Calculated properties

Calculations on LiTmO₂ (lithium thulium oxide) (space group Pnma, no. 62) with DFT (r2SCAN) yield a formation enthalpy of -3.27 eV per atom.
With r2SCAN+rVV10, we obtain for ScSe2 (space group P-1) a formation enthalpy of -1.54 eV per atom.
With DFT (r2SCAN), we obtain for CaPd₂Ag₃ (space group P6/mmm, no. 191) a formation enthalpy of -0.31 eV per atom.
Calculations on BaCa2SbAs (space group P4mm) with r2SCAN+rVV10 yield a formation enthalpy of -1.23 eV per atom.
With r2SCAN+rVV10, we obtain for RbZnCl₃ (space group Cmc2₁, no. 36) a formation enthalpy of -1.81 eV per atom.
With DFT (r2SCAN), we obtain for Cs₃NpO₄(OH)₂·3H₂O (space group C2/c, no. 15) a formation enthalpy of -1.67 eV per atom.
With DFT (r2SCAN), we obtain for AcAm₃N₄ (space group Cmmm, no. 65) a formation enthalpy of -1.24 eV per atom.
Calculations on B19 TiAu (space group Pmma, no. 51) with DFT (r2SCAN) yield a formation enthalpy of -0.48 eV per atom.
With DFT (r2SCAN), we obtain for antiperovskite Fe₃SnC a formation enthalpy of 0.17 eV per atom.
With DFT (r2SCAN), we obtain for Nb4MnRh5 (space group P4/mmm) a formation enthalpy of -0.45 eV per atom.
Calculations on La₃SbS₂ (space group Immm, no. 71) with r2SCAN+rVV10 yield a formation enthalpy of -2.09 eV per atom.
With DFT (r2SCAN), we obtain for Sc₂Mn₁₂P₇ (space group P6̄, no. 174) a formation enthalpy of -0.75 eV per atom.